First-principles data

| Crystal | Symmetry | System | Functional | Remark | 295 K Hall concentration (unsigned, from the mean Hall coefficient) [×10²² cm⁻³] | Hall mobility per nm of mean free path at 295 K [cm2/V·s] |
|---|---|---|---|---|---|---|
| Ir3MgSi7 | R-3c | relaxed using the r2SCAN functional | r2SCAN + Boltzmann transport with a constant mean free path | this method missed its lab check | 0.837 | 2.76 |
| Ag5Ba | P6/mmm | relaxed using the r2SCAN functional | PBEsol + Boltzmann transport with a constant mean free path | the same calculation in r2SCAN missed its lab check; so anisotropic that a polycrystal's value can lie far from the mean | 2.07 | 2.08 |
| Li2AuSn2 | I41/amd | r2SCAN structure | PBEsol + Boltzmann transport with a constant mean free path | the same calculation in r2SCAN missed its lab check | 1.05 | 3.20 |
| Pt2W | Immm | crystal structure from r²SCAN, cell edges a, b, c in order of increasing length | HSE06 + Boltzmann transport with a constant mean free path | the same calculation in r2SCAN missed its lab check; so anisotropic that a polycrystal's value can lie far from the mean | 5.04 | 1.32 |
| In6Au4K | P-6m2 | relaxed using the r2SCAN functional | r2SCAN + Boltzmann transport with a constant mean free path | this method missed its lab check | 1.62 | 2.17 |
| SnNaS2 | R-3m | relaxed using the r2SCAN functional | r2SCAN + Boltzmann transport with a constant mean free path | this method missed its lab check; the lattice has imaginary phonons at 295 K in one or more functionals; so anisotropic that a polycrystal's value can lie far from the mean | 6.32 | 0.479 |
| Ni4Sc3Si4 | Immm | crystal structure from r²SCAN, cell edges a, b, c in order of increasing length | PBEsol + Boltzmann transport with a constant mean free path | the same calculation in r2SCAN missed its lab check | 3.20 | 0.952 |
| TlS (thallium monosulfide) | R-3m | relaxed using the r2SCAN functional | PBEsol + Boltzmann transport with a constant mean free path | the same calculation in r2SCAN missed its lab check; without dispersion, so weakly bound layers or chains may lie too far apart; it has a gap, or nearly one, in some functional, so may be no metal; so anisotropic that a polycrystal's value can lie far from the mean | 0.133 | 3.62 |
| HgPd5As | P4/mmm | relaxed using the r2SCAN functional | r2SCAN + Boltzmann transport with a constant mean free path | this method missed its lab check | 3.61 | 1.26 |
| ZnPd5P | P4/mmm | relaxed using the r2SCAN functional | HSE06 + Boltzmann transport with a constant mean free path | the same calculation in r2SCAN missed its lab check | 2.60 | 1.51 |
| In2PtLi | Fm-3m | relaxed using the r2SCAN functional | LAK + Boltzmann transport with a constant mean free path | the same calculation in r2SCAN missed its lab check | 2.51 | 2.08 |
| pyrite-type nickel diarsenide | Pa-3 | relaxed using the r2SCAN functional | LAK + Boltzmann transport with a constant mean free path | the same calculation in r2SCAN missed its lab check | 0.181 | 6.90 |
| Rh6MgAs4 | P-6m2 | relaxed using the r2SCAN functional | HSE06 + Boltzmann transport with a constant mean free path | the same calculation in r2SCAN missed its lab check | 1.59 | 1.61 |
| Bi2Pd2Ba | P21/m | r²SCAN meta-GGA geometry, axes labelled c, a, b from longest to shortest | LAK + Boltzmann transport with a constant mean free path | the same calculation in r2SCAN missed its lab check; without dispersion, so weakly bound layers or chains may lie too far apart; so anisotropic that a polycrystal's value can lie far from the mean | 16.4 | 0.202 |
| Mg3Co2Ga7 | C2/c | r2SCAN structure, axes a < c < b | HSE06 + Boltzmann transport with a constant mean free path | the same calculation in r2SCAN missed its lab check; so anisotropic that a polycrystal's value can lie far from the mean | 2.14 | 1.41 |
| rhombohedral B13C2 | - | relaxed using the r2SCAN functional | PBEsol + Boltzmann transport with a constant mean free path | the same calculation in r2SCAN missed its lab check | 5.15 | 0.645 |